Task: estimate the HSE result for Li2S·5H2O in #63.
Answer: calculated Eg^dir 5.38 eV and bandgap calculated with spin–orbit coupling (SOC) 5.36 eV

Q: What does HSE give for Ba2Cu2HfS5 in #12?
A: The calculated Eg^dir is 1.33 eV, the bandgap calculated with spin–orbit coupling (SOC) is 1.07 eV and the calculated min. direct gap (incl. SOC) is 1.33 eV.

Task: estimate the HSE result for Na6NiBr6Cl2 in #225.
Answer: calculated Eg^dir 3.91 eV

Q: What does HSE give for RbAgMnCl5 in #15?
A: The calculated Eg^dir is 1.16 eV.